DFT results

compound & space group & functional & result \\
\hline
VCuBiO$_5$ & No. 19 & DFT-r2SCAN & formation enthalpy -1.74 eV/atom \\
Ga$_2$ZnSiAs$_4$ & No. 121 & HSE06, with r2SCAN's spin-orbit correction & calculated energy gap of the photodiode's absorbing layer 1.61 eV \\